DFT results

formula & symmetry & theory & remark & density of states within about 0.4 eV of the Fermi level [states/eV per atom] \\
\hline
SnPt₂S₂Se₄ & No. 12 & rVV10 & doubtful: the average over energy may be far from the value at the Fermi level itself, and can even change the other way & 0.166 \\